| Compound | Space group | System | Theory | Remark | Result |
|---|---|---|---|---|---|
| H3Sn2PCO3Cl2 | P-1 | arsenic replacing carbon, 1 of 4 replaced | HSE06 hybrid DFT | doubtful: it includes the strain energy of another functional's geometry | substitution energy E_sub 3.5 eV |
| RuO2 | P42/mnm | germanium replacing ruthenium, 1 of 8 replaced | r2SCAN+D3(BJ)-ATM | - | near-Fermi-level density of states (DOS, window half-width ≈ 0.4 eV) 0.576 states/eV per atom |
| FePt2Ni | P4/mmm | - | r2SCAN meta-GGA | - | near-Fermi-level density of states (DOS, window half-width ≈ 0.4 eV) 0.638 states/eV per atom; degree of spin polarisation around E_F -57.32 %; maximum local spin moment 3.498 μ_B |
| Sc5Ir6Sn | C2/m | niobium replacing scandium (site 2 of 3), 1 of 10 replaced | BEEF-vdW | - | near-Fermi-level density of states (DOS, window half-width ≈ 0.4 eV) 0.374 states/eV per atom |
| Ga4AlP4As | I-4m2 | neutral antisite aluminum on the arsenic sublattice, relative to the pure elements, supercell of 50 atoms | HSE06 hybrid DFT | doubtful: it includes the strain energy of another functional's geometry | formation energy E_f 3.3 eV |
| Sn2GeS2Se4 | C2/m | - | HSE06+D3 | - | average interlayer spacing 6.231 Å |
| MnSe2O5 | C2/c | (001) surface plane, 10.2-Å-thick slab | r2SCAN meta-GGA | - | total magnetic moment per atom 0.6 μ_B/atom |
| Ge3SiC | Cm | (010) surface plane, 3.7-Å-thick slab | DFT (PBEsol) | - | surface energy γ 0.8 J/m2 |
| Sr3Au4Cu2 | C2/m | - | r2SCAN meta-GGA | - | near-Fermi-level density of states (DOS, window half-width ≈ 0.4 eV) 0.373 states/eV per atom |
| AlB2-type ScB2 | P6/mmm | Pb substituting for Sc, 12.5% Pb | r2SCAN-L | - | near-Fermi-level density of states (DOS, window half-width ≈ 0.4 eV) 0.313 states/eV per atom |
| Ti5C4N | R-3m | chlorine replacing carbon (site 2 of 2), 1 of 16 replaced | BLYP | doubtful: it includes the strain energy of another functional's geometry | substitution energy E_sub 1.6 eV |
| Ni3CuO | Pm-3m | neutral missing oxygen atom, 40 atoms/cell | HSE06 hybrid DFT | - | net spin magnetization integrated over the cell 11.97 μ_B; maximum local spin moment 0.827 μ_B |